Computed values

aminated monoclinic HfO2(001), with 3.8 bridging NH2 and 3.8 bridging OH per nm², surface Hf atom (bonded to 5 O and N, and to F of the adsorbate; 1.2 Å below the adsorbate-free surface's top heavy atom) beside intact adsorbed MoF6, coverage 0.95 per nm²; r2SCAN on r2SCAN+rVV10 geometries (remark: the surface is metastable, as it has a lower form; at best metastable, as a reacted form is lower); ground-state q_Bader(Hf) 2.64 e; q_Bader(Hf) with the core hole (hole charge included) 2.79 e